Relaxed structures from a DFT study of CHCCHCHO adsorbed on Rh(100)

They can include metastable forms and reference structures, such as a clean host or a free molecule. Learned potentials proposed many of the starting structures, and made any amorphous part.

A slab (C4H3ORh80), relaxed in rev-vdW-DF2 with the first 48 atoms held:
88
Lattice="10.7803 0 0 0 10.7803 0 0 0 25" pbc="T T F"
Rh 0 0 6
Rh 2.695 0 6
Rh 5.39 0 6
Rh 8.085 0 6
Rh 0 2.695 6
Rh 2.695 2.695 6
Rh 5.39 2.695 6
Rh 8.085 2.695 6
Rh 0 5.39 6
Rh 2.695 5.39 6
Rh 5.39 5.39 6
Rh 8.085 5.39 6
Rh 0 8.085 6
Rh 2.695 8.085 6
Rh 5.39 8.085 6
Rh 8.085 8.085 6
Rh 1.347 1.347 7.906
Rh 4.043 1.347 7.906
Rh 6.738 1.347 7.906
Rh 9.433 1.347 7.906
Rh 1.347 4.043 7.906
Rh 4.043 4.043 7.906
Rh 6.738 4.043 7.906
Rh 9.433 4.043 7.906
Rh 1.347 6.738 7.906
Rh 4.043 6.738 7.906
Rh 6.738 6.738 7.906
Rh 9.433 6.738 7.906
Rh 1.347 9.433 7.906
Rh 4.043 9.433 7.906
Rh 6.738 9.433 7.906
Rh 9.433 9.433 7.906
Rh 0 0 9.811
Rh 2.695 0 9.811
Rh 5.39 0 9.811
Rh 8.085 0 9.811
Rh 0 2.695 9.811
Rh 2.695 2.695 9.811
Rh 5.39 2.695 9.811
Rh 8.085 2.695 9.811
Rh 0 5.39 9.811
Rh 2.695 5.39 9.811
Rh 5.39 5.39 9.811
Rh 8.085 5.39 9.811
Rh 0 8.085 9.811
Rh 2.695 8.085 9.811
Rh 5.39 8.085 9.811
Rh 8.085 8.085 9.811
Rh 1.353 1.331 11.723
Rh 6.731 1.35 11.716
Rh 9.435 1.344 11.729
Rh 4.046 1.353 11.732
Rh 1.354 4.031 11.72
Rh 4.055 4.038 11.735
Rh 9.431 4.043 11.736
Rh 1.344 6.743 11.73
Rh 4.04 6.737 11.729
Rh 6.731 6.736 11.732
Rh 9.423 6.739 11.739
Rh 1.34 9.419 11.736
Rh 4.035 9.433 11.72
Rh 6.741 9.424 11.722
Rh 9.439 9.428 11.726
Rh 6.763 4.062 11.763
Rh 5.388 0.001 13.548
Rh 8.074 0.009 13.536
Rh 2.691 2.682 13.549
Rh 2.721 5.386 13.539
Rh 5.363 8.098 13.541
Rh 2.689 10.772 13.55
Rh 0.005 2.654 13.619
Rh 5.405 2.689 13.556
Rh 8.104 2.664 13.636
Rh 0.106 5.369 13.598
Rh 5.385 5.396 13.552
Rh 2.68 8.087 13.56
Rh 8.046 8.204 13.585
Rh 0.006 10.757 13.553
Rh 10.723 8.022 13.68
Rh 8.058 5.359 13.771
C 9.516 4.641 15.009
C 9.449 3.233 15.084
O 8.38 7.007 15.171
C 9.728 7.036 15.47
C 10.273 5.698 15.628
H 9.439 2.687 16.039
H 10.01 7.824 16.186
H 0.296 5.506 16.347

A slab (C4H3ORh80), relaxed in rev-vdW-DF2 with the first 48 atoms held:
88
Lattice="10.7803 0 0 0 10.7803 0 0 0 25" pbc="T T F"
Rh 0 0 6
Rh 2.695 0 6
Rh 5.39 0 6
Rh 8.085 0 6
Rh 0 2.695 6
Rh 2.695 2.695 6
Rh 5.39 2.695 6
Rh 8.085 2.695 6
Rh 0 5.39 6
Rh 2.695 5.39 6
Rh 5.39 5.39 6
Rh 8.085 5.39 6
Rh 0 8.085 6
Rh 2.695 8.085 6
Rh 5.39 8.085 6
Rh 8.085 8.085 6
Rh 1.347 1.347 7.906
Rh 4.043 1.347 7.906
Rh 6.738 1.347 7.906
Rh 9.433 1.347 7.906
Rh 1.347 4.043 7.906
Rh 4.043 4.043 7.906
Rh 6.738 4.043 7.906
Rh 9.433 4.043 7.906
Rh 1.347 6.738 7.906
Rh 4.043 6.738 7.906
Rh 6.738 6.738 7.906
Rh 9.433 6.738 7.906
Rh 1.347 9.433 7.906
Rh 4.043 9.433 7.906
Rh 6.738 9.433 7.906
Rh 9.433 9.433 7.906
Rh 0 0 9.811
Rh 2.695 0 9.811
Rh 5.39 0 9.811
Rh 8.085 0 9.811
Rh 0 2.695 9.811
Rh 2.695 2.695 9.811
Rh 5.39 2.695 9.811
Rh 8.085 2.695 9.811
Rh 0 5.39 9.811
Rh 2.695 5.39 9.811
Rh 5.39 5.39 9.811
Rh 8.085 5.39 9.811
Rh 0 8.085 9.811
Rh 2.695 8.085 9.811
Rh 5.39 8.085 9.811
Rh 8.085 8.085 9.811
Rh 4.035 1.35 11.717
Rh 6.74 1.345 11.73
Rh 9.438 1.331 11.723
Rh 1.35 1.353 11.732
Rh 1.36 4.038 11.735
Rh 6.736 4.043 11.736
Rh 9.438 4.031 11.721
Rh 1.345 6.737 11.729
Rh 4.035 6.736 11.732
Rh 6.728 6.739 11.738
Rh 9.428 6.743 11.73
Rh 1.34 9.433 11.721
Rh 4.045 9.425 11.722
Rh 6.743 9.428 11.726
Rh 9.424 9.419 11.737
Rh 4.067 4.062 11.763
Rh 2.693 0.001 13.548
Rh 5.378 0.009 13.536
Rh 10.776 2.682 13.549
Rh 0.025 5.386 13.54
Rh 2.666 8.098 13.54
Rh 10.774 10.773 13.55
Rh 2.71 2.689 13.556
Rh 5.409 2.664 13.635
Rh 8.09 2.654 13.619
Rh 2.689 5.396 13.552
Rh 8.19 5.37 13.6
Rh 10.764 8.087 13.561
Rh 5.35 8.205 13.583
Rh 8.091 10.757 13.554
Rh 8.025 8.023 13.681
Rh 5.362 5.358 13.77
C 6.82 4.644 15.009
C 6.753 3.236 15.084
O 5.676 7.005 15.169
C 7.023 7.039 15.47
C 7.572 5.703 15.629
H 6.744 2.692 16.04
H 7.299 7.829 16.186
H 8.376 5.517 16.349

A slab (C4H3ORh80), relaxed in rev-vdW-DF2 with the first 48 atoms held:
88
Lattice="10.7803 0 0 0 10.7803 0 0 0 25" pbc="T T F"
Rh 0 0 6
Rh 2.695 0 6
Rh 5.39 0 6
Rh 8.085 0 6
Rh 0 2.695 6
Rh 2.695 2.695 6
Rh 5.39 2.695 6
Rh 8.085 2.695 6
Rh 0 5.39 6
Rh 2.695 5.39 6
Rh 5.39 5.39 6
Rh 8.085 5.39 6
Rh 0 8.085 6
Rh 2.695 8.085 6
Rh 5.39 8.085 6
Rh 8.085 8.085 6
Rh 1.347 1.347 7.906
Rh 4.043 1.347 7.906
Rh 6.738 1.347 7.906
Rh 9.433 1.347 7.906
Rh 1.347 4.043 7.906
Rh 4.043 4.043 7.906
Rh 6.738 4.043 7.906
Rh 9.433 4.043 7.906
Rh 1.347 6.738 7.906
Rh 4.043 6.738 7.906
Rh 6.738 6.738 7.906
Rh 9.433 6.738 7.906
Rh 1.347 9.433 7.906
Rh 4.043 9.433 7.906
Rh 6.738 9.433 7.906
Rh 9.433 9.433 7.906
Rh 0 0 9.811
Rh 2.695 0 9.811
Rh 5.39 0 9.811
Rh 8.085 0 9.811
Rh 0 2.695 9.811
Rh 2.695 2.695 9.811
Rh 5.39 2.695 9.811
Rh 8.085 2.695 9.811
Rh 0 5.39 9.811
Rh 2.695 5.39 9.811
Rh 5.39 5.39 9.811
Rh 8.085 5.39 9.811
Rh 0 8.085 9.811
Rh 2.695 8.085 9.811
Rh 5.39 8.085 9.811
Rh 8.085 8.085 9.811
Rh 1.359 1.338 11.743
Rh 4.033 1.34 11.736
Rh 6.734 1.349 11.734
Rh 9.433 1.352 11.723
Rh 1.345 4.046 11.72
Rh 4.046 4.048 11.722
Rh 6.745 4.044 11.733
Rh 9.428 4.041 11.732
Rh 4.041 6.743 11.727
Rh 6.744 6.733 11.717
Rh 9.447 6.725 11.712
Rh 1.368 6.759 11.748
Rh 1.343 9.434 11.749
Rh 4.029 9.43 11.743
Rh 6.731 9.436 11.731
Rh 9.427 9.431 11.735
Rh 10.753 0.011 13.545
Rh 5.392 2.736 13.544
Rh 2.696 5.377 13.549
Rh 5.394 5.397 13.548
Rh 8.095 5.402 13.549
Rh 10.769 8.07 13.547
Rh 5.375 0.117 13.644
Rh 2.695 2.732 13.55
Rh 8.092 2.683 13.554
Rh 10.777 2.695 13.552
Rh -0.001 5.39 13.551
Rh 2.715 7.996 13.625
Rh 5.407 8.046 13.609
Rh 8.093 8.085 13.626
Rh 8.078 10.746 13.648
Rh 2.653 0.093 13.659
C 5.956 9.386 14.997
C 7.386 9.36 15.053
O 2.792 9.385 15.238
C 3.634 10.294 15.695
C 5.075 10.269 15.703
H 7.922 9.368 16.017
H 3.171 0.245 16.375
H 5.517 0.209 16.404

A slab (C4H3ORh80), relaxed in rev-vdW-DF2 with the first 48 atoms held:
88
Lattice="10.7803 0 0 0 10.7803 0 0 0 25" pbc="T T F"
Rh 0 0 6
Rh 2.695 0 6
Rh 5.39 0 6
Rh 8.085 0 6
Rh 0 2.695 6
Rh 2.695 2.695 6
Rh 5.39 2.695 6
Rh 8.085 2.695 6
Rh 0 5.39 6
Rh 2.695 5.39 6
Rh 5.39 5.39 6
Rh 8.085 5.39 6
Rh 0 8.085 6
Rh 2.695 8.085 6
Rh 5.39 8.085 6
Rh 8.085 8.085 6
Rh 1.347 1.347 7.906
Rh 4.043 1.347 7.906
Rh 6.738 1.347 7.906
Rh 9.433 1.347 7.906
Rh 1.347 4.043 7.906
Rh 4.043 4.043 7.906
Rh 6.738 4.043 7.906
Rh 9.433 4.043 7.906
Rh 1.347 6.738 7.906
Rh 4.043 6.738 7.906
Rh 6.738 6.738 7.906
Rh 9.433 6.738 7.906
Rh 1.347 9.433 7.906
Rh 4.043 9.433 7.906
Rh 6.738 9.433 7.906
Rh 9.433 9.433 7.906
Rh 0 0 9.811
Rh 2.695 0 9.811
Rh 5.39 0 9.811
Rh 8.085 0 9.811
Rh 0 2.695 9.811
Rh 2.695 2.695 9.811
Rh 5.39 2.695 9.811
Rh 8.085 2.695 9.811
Rh 0 5.39 9.811
Rh 2.695 5.39 9.811
Rh 5.39 5.39 9.811
Rh 8.085 5.39 9.811
Rh 0 8.085 9.811
Rh 2.695 8.085 9.811
Rh 5.39 8.085 9.811
Rh 8.085 8.085 9.811
Rh 4.036 1.337 11.722
Rh 9.436 1.342 11.728
Rh 1.347 1.354 11.734
Rh 6.739 1.35 11.742
Rh 1.346 4.036 11.735
Rh 4.038 4.035 11.719
Rh 6.737 4.04 11.725
Rh 9.434 4.036 11.73
Rh 1.353 6.736 11.728
Rh 6.736 6.747 11.726
Rh 9.438 6.744 11.72
Rh 4.047 6.753 11.737
Rh 1.347 9.434 11.723
Rh 4.055 9.422 11.749
Rh 6.741 9.433 11.746
Rh 9.431 9.429 11.735
Rh 0.026 5.391 13.541
Rh 2.698 5.39 13.547
Rh 2.692 0.003 13.552
Rh 5.378 0.014 13.556
Rh 8.094 0 13.557
Rh 2.71 2.69 13.553
Rh 5.408 2.694 13.643
Rh 8.061 2.7 13.647
Rh 10.768 2.687 13.556
Rh 5.349 5.365 13.609
Rh 8.177 5.403 13.597
Rh 0.001 8.088 13.553
Rh 2.672 8.09 13.555
Rh 5.366 8.085 13.626
Rh 8.075 8.053 13.636
Rh 10.773 10.778 13.553
C 6.721 4.866 15.001
C 6.711 3.441 15.063
O 5.944 7.716 15.508
C 7.535 5.88 15.61
C 7.21 7.316 15.589
H 6.709 2.909 16.029
H 7.862 7.957 16.214
H 8.341 5.587 16.297

A slab (C4H3ORh80), relaxed in rev-vdW-DF2 with the first 48 atoms held:
88
Lattice="10.7803 0 0 0 10.7803 0 0 0 25" pbc="T T F"
Rh 0 0 6
Rh 2.695 0 6
Rh 5.39 0 6
Rh 8.085 0 6
Rh 0 2.695 6
Rh 2.695 2.695 6
Rh 5.39 2.695 6
Rh 8.085 2.695 6
Rh 0 5.39 6
Rh 2.695 5.39 6
Rh 5.39 5.39 6
Rh 8.085 5.39 6
Rh 0 8.085 6
Rh 2.695 8.085 6
Rh 5.39 8.085 6
Rh 8.085 8.085 6
Rh 1.347 1.347 7.906
Rh 4.043 1.347 7.906
Rh 6.738 1.347 7.906
Rh 9.433 1.347 7.906
Rh 1.347 4.043 7.906
Rh 4.043 4.043 7.906
Rh 6.738 4.043 7.906
Rh 9.433 4.043 7.906
Rh 1.347 6.738 7.906
Rh 4.043 6.738 7.906
Rh 6.738 6.738 7.906
Rh 9.433 6.738 7.906
Rh 1.347 9.433 7.906
Rh 4.043 9.433 7.906
Rh 6.738 9.433 7.906
Rh 9.433 9.433 7.906
Rh 0 0 9.811
Rh 2.695 0 9.811
Rh 5.39 0 9.811
Rh 8.085 0 9.811
Rh 0 2.695 9.811
Rh 2.695 2.695 9.811
Rh 5.39 2.695 9.811
Rh 8.085 2.695 9.811
Rh 0 5.39 9.811
Rh 2.695 5.39 9.811
Rh 5.39 5.39 9.811
Rh 8.085 5.39 9.811
Rh 0 8.085 9.811
Rh 2.695 8.085 9.811
Rh 5.39 8.085 9.811
Rh 8.085 8.085 9.811
Rh 6.743 1.341 11.717
Rh 9.431 1.341 11.733
Rh 1.346 1.351 11.734
Rh 4.039 1.354 11.731
Rh 6.732 4.045 11.727
Rh 9.428 4.039 11.722
Rh 1.355 4.052 11.736
Rh 4.046 4.056 11.743
Rh 1.357 6.727 11.742
Rh 4.042 6.743 11.748
Rh 6.716 6.717 11.748
Rh 9.429 6.74 11.72
Rh 1.343 9.432 11.723
Rh 4.045 9.439 11.735
Rh 6.75 9.419 11.712
Rh 9.434 9.437 11.732
Rh 8.078 2.691 13.548
Rh 10.739 2.693 13.544
Rh 8.098 5.389 13.55
Rh 2.684 8.113 13.545
Rh 5.405 8.097 13.547
Rh 8.073 10.771 13.55
Rh 2.73 0.007 13.648
Rh 2.578 2.711 13.644
Rh 5.429 2.678 13.609
Rh 5.479 5.371 13.625
Rh 10.743 5.39 13.55
Rh 0 8.089 13.552
Rh 8.086 8.086 13.551
Rh 0.013 10.773 13.554
Rh 5.39 10.772 13.626
Rh 2.602 5.433 13.658
C 4.09 2.129 14.998
C 4.115 0.699 15.054
O 4.09 5.294 15.238
C 3.206 3.01 15.702
C 3.181 4.451 15.693
H 4.108 0.164 16.018
H 2.487 2.568 16.404
H 2.447 4.914 16.372
